Calculated properties

At the HSE06 level, Rb2K2AuICl2 (P2/m, no. 10) shows a calculated band gap of 3.60 eV.
At the HSE06 level, YSc3O8 (Cm) (remark: doubtful: two programs disagree under PBEsol) shows a calculated band gap of 5.29 eV.
At the HSE06+D3(BJ) level, Cu2TeI2Br4 (P-1, no. 2) shows a calculated band gap of 2.03 eV.
At the PBEsol level, LaNbSe4 (P2/c, no. 13) shows a calculated band gap of 0.43 eV.
At the B1WC level, In2SnS5 (P1, no. 1) shows a calculated band gap of 2.38 eV.
According to r2SCAN, Mg2SnSiN4 (I-42m, no. 121) (under uniaxial strain of -4.5% in the [100] direction) has a calculated band gap of 1.87 eV.
At the HISS+SOC level, PbGe3O8 (R-3, no. 148) shows a calculated band gap of 3.36 eV.
According to r2SCAN, V3Cr2 (Fmmm, no. 69) has a calculated band gap of 0.00 eV.
At the r2SCAN+D3(BJ) level, Pt3SSe2Te3 (P3m1, no. 156) shows a calculated band gap of 0.00 eV.
According to PBEsol, MnPt2Ga (P4/mmm) (remark: not the ground state) has a calculated band gap of 0.00 eV.
At the HSE12 level, Ca2ZnSSe2 (Cmc21) shows a calculated band gap of 3.61 eV.
According to HSE06, Ti3RePd2 (P4/mmm, no. 123) has a calculated band gap of 0.00 eV.
According to TPSS, TaCo2Al (Fm-3m) (-1.5% uniaxial strain along [110]) has a calculated band gap of 0.00 eV.
At the HSE06 level, Rb3KSe2 (P-4m2) shows a calculated band gap of 2.69 eV.
At the HSE06 level, WMo5N3 (P3m1, no. 156) shows a calculated band gap of 0.00 eV.
According to HSE12, Co2NiGe2 (R3m) (at 8 GPa) has a calculated band gap of 0.00 eV.